Computed values

At the r²SCAN+rVV10 level, the (110) surface of Sr2SnS4 in Ama2 (ending in S over 3 S, from the bulk band edges) shows an electron affinity χ of 3.73 eV.

According to HSE06, the (31-1) surface of BaSrCa2Te4 in P2/m (ending in BaCaTe2 (out of BaSrCa2Te4) over BaSrCa2Te4, from the bulk band edges) has an electron affinity χ of 2.47 eV.

At the r²SCAN+rVV10 with HSE06 band edges level, antimony substituting for tellurium (SbTe) in magnesium telluride in #216 shows a N$_{unpaired}$ (q = +2) of 1, a N$_{unpaired}$ (q = +1) of 0.00, a N$_{unpaired}$ (q = 0) of 1 and a N$_{unpaired}$ (q = -1) of 0.00.

According to r2SCAN, a Cu$_{2}$UO$_{2}$(PO$_{4}$)$_{2}$(1 0 0) slab in #12 (outermost layer a half layer of Cu, subsurface 2 O, from the bulk band edges) has an ionization potential (IP) of 8.80 eV.

According to r2SCAN, the (10-11) surface of Sc9Al3N2 in P-3m1 (ending in Sc3Al3 over Sc6N2) has a work function φ of 3.29 eV.

According to r2SCAN, a La$_{16}$Al$_{13}$(10$\bar{1}$1) slab in #189 (outermost layer La, subsurface Al) has a work function φ of 3.22 eV.

At the HSE06 level, Al on Mg's site in Cu2MgSiSe4 in Pmn21 shows a ZPL for capture of a valence-band hole (initial charge state 0) of 1.92 eV, an E$_{rel}$ (h⁺ capture at q = 0) of 0.29 eV, an average phonon energy for hole capture in charge state 0 of 30 meV, a lower-bound Huang-Rhys factor for capture of a hole by the defect with charge 0 of 9.6, a classical hole capture barrier (q = 0) of 2.26 eV and an emission peak energy for radiative hole capture in charge state 0 of 1.63 eV.

At the HSE06 level, a hydrogen interstitial (H$_{\mathrm{i}}$) in Ca$_{2}$Pt$_{3}$O$_{8}$ in #166 shows an E(+1/-1) - E$_{VBM}$ of 1.61 eV and an E$_{CBM}$ - E(+1/-1) of 1.31 eV.

At the r2SCAN level, a Zr$_{4}$Ir$_{2}$N(1 1 0) slab in #227 (outermost layer Zr$_{3}$Ir$_{2}$N, subsurface Zr$_{2}$Ir) shows a work function φ of 3.44 eV.

At the r2SCAN level, the (10-12) surface of Zr4GaC3 in P63/mmc (ending in half a plane of Zr over C, Ga, half a plane of Zr, ZrC, half a plane of Zr, Zr, 2 C, C, Ga, Zr, half a plane of Zr and ZrC) shows a surface energy per unit area of 2.26 J m⁻².

At the r²SCAN+rVV10 with HSE06 band edges level, praseodymium substituting for barium (PrBa) in BaMg$_{5}$Bi$_{4}$ in #164 (remark: 4f levels left out) shows an E(+1/0) - E$_{VBM}$ of 0.58 eV and an E$_{CBM}$ - E(+1/0) of 0.01 eV.

At the r2SCAN level, the (001) surface of SrMgZnGe2 in I-4m2 (ending in half a plane of Sr over Ge) shows a surface energy per unit area of 0.78 J m⁻².

At the r²SCAN with HSE06 band edges level, a hydrogen interstitial (H$_{\mathrm{i}}$) in 1:2 ordered perovskite barium magnesium niobium oxide (in the growth that favours it most) (remark: further charges may be stable) shows a formation energy (E$_{F}$ = E$_{g}$/2) of 0.48 eV.

At the r2SCAN level, a neutral gallium vacancy (VGa) in Sc$_{3}$Mn$_{2}$Ga$_{9}$ in #71 (site 8l at 0 0.29 0.14, Ga-rich) shows an energy of formation of 1.01 eV.

At the r²SCAN+rVV10 level, a EuUI$_{6}$(1 1 0) slab in #15 (outermost layer I, subsurface Eu) shows a surface energy per unit area of 0.27 J m⁻².

According to r²SCAN with HSE06 band edges, a gold interstitial (Au$_{\mathrm{i}}$) in Au$_{3}$ScO$_{6}$ in #2 (remark: further charges may be stable) has a N$_{unpaired}$ (q = +3) of 0.00, a N$_{unpaired}$ (q = +2) of 1, a N$_{unpaired}$ (q = +1) of 0.00, a N$_{unpaired}$ (q = 0) of 1 and a N$_{unpaired}$ (q = -1) of 2.

At the r2SCAN level, the (101) surface of Ag2HgSiS4 in I-42m (ending in half a plane of Hg over S, from the bulk band edges) shows an ionization potential (IP) of 5.52 eV.

According to r2SCAN, Ba$_{7}$Ir$_{6}$O$_{19}$ in #12 has a distance between the nearest iridium and oxygen atoms of 1.99 Å and a distance between the nearest barium and oxygen atoms of 2.61 Å.

According to r2SCAN, the (101) surface of ZnMnCrS4 in Imma (ending in half a plane of Mn over Zn) has a work function φ of 4.48 eV.

According to r²SCAN+U, the (110) surface of TiVF6 in Fm-3m (ending in 2 F over TiVF2) has a calculated band gap at the surface of 0.60 eV.

According to r²SCAN+rVV10, a randomly mixed alloy of Cd$_{x}$Pd$_{1-x}$Se (x = 0.75) in #186 (remark: The cell didn't keep the structure that is given, since its atoms moved up to 1.1 Å from their sites and it was strained by 6%, so its values are those of a distorted form) has a formation energy from the elements of -0.49 eV/atom.

At the r²SCAN+rVV10 level, the (10-14) surface of PbSb2Te4 in R-3m (ending in Te over Sb) shows an outward relaxation of surface Te atoms relative to the slab center of -0.09 Å.

According to HSE06, nitrogen substituting for sulfur (NS) in Rb$_{2}$Pt$_{3}$S$_{4}$ in #69 has an E(0/-1) - E$_{VBM}$ of 1.11 eV and an E$_{CBM}$ - E(0/-1) of 1.25 eV.

At the r2SCAN level, a SrIr$_{2}$P$_{2}$(0001) slab in #154 (outermost layer Ir, subsurface P) shows a work function φ of 4.15 eV.